Simulation summary

We ran r2SCAN meta-GGA on a neutral Ba vacancy in Ba2GaNbO6 (space group P4/mmm) (30-atom cell) and found that its computed widest band gap in the vicinity of the Fermi level is 1.067 eV and its computed occupied-unoccupied gap is 0.000 eV. We ran GGA-PBEsol on cubic LiCa$_4$B$_3$N$_6$ (space group No. 229) and found that its computed widest band gap in the vicinity of the Fermi level is 2.160 eV and its computed occupied-unoccupied gap is 2.160 eV. We ran RS-DDH on Ag2PdO2 (space group C2/m) and found that its computed widest band gap in the vicinity of the Fermi level is 1.199 eV and its computed occupied-unoccupied gap is 1.199 eV. When a Se-on-Te substitution (3-fold site) in triclinic BiTeO$_4$ (space group No. 1) (1 in 8) is calculated with HSE06 hybrid DFT, the computed widest band gap in the vicinity of the Fermi level is 3.997 eV and the computed occupied-unoccupied gap is 3.997 eV.